DFT results

compound, space group, system, method, remark, result
AlCTi2, R3m, "(11-20) surface, 6.1 Å film", DFT (LDA), -, E_vac − EF 3.28 eV
GaIn3N4, R-3m, "(11-20) surface, 8.0 Å film", optPBE-vdW, doubtful: it includes the strain energy of another functional's geometry, surface formation energy 1.49 J/m²